First-principles data

gallium(III) phosphide, substitutional Sb on the Ga site (Sb_Ga), charge +2, atom: Sb with 4 P at 2.49 Å, part of the defect
functional: r2SCAN ΔSCF
remark: such values missed their lab check, which had only other elements; one k-point can split like atoms by about 0.3 eV
Sb 3d binding energy minus that of antimony substituting for gallium in charge state 0: 1.93 eV
initial-state component of the Sb 3d XPS chemical shift, referenced to antimony substituting for gallium in the 0 charge state: 1.95 eV
final-state component of the Sb 3d CLS (vs. Sb_Ga with q = 0): -0.02 eV